SrS2 (I4/mcm) by an estimate of Eu²⁺'s light (r2SCAN+U ΔSCF and a learned potential's force constants, scaled to measurement) => estimated E$_{em}$(Eu²⁺, 5d → 4f) 2.12 eV
Al1 K2 Na1 O3 (C2/m) by an estimate of Eu²⁺'s light (r2SCAN+U ΔSCF and a learned potential's force constants, scaled to measurement) => estimated E$_{em}$(Eu²⁺, 5d → 4f) 1.06 eV
BaBr2 (Pbca) by an estimate of Eu²⁺'s light (r2SCAN+U ΔSCF and a learned potential's force constants, scaled to measurement) => estimated E$_{em}$(Eu²⁺, 5d → 4f) 3.09 eV